Computed values

[rev-vdW-DF2] Al(CH3CH(CH2)CH3) adsorbed on Al-terminated D023-ZrAl3(110): shortest bond from adsorbate Al to surface Zr = 2.70 Å, shortest bond from adsorbate Al to surface Al = 2.91 Å, Al-C bond length within the adsorbate = 1.99 Å, longest C-C bond length within the adsorbate = 1.54 Å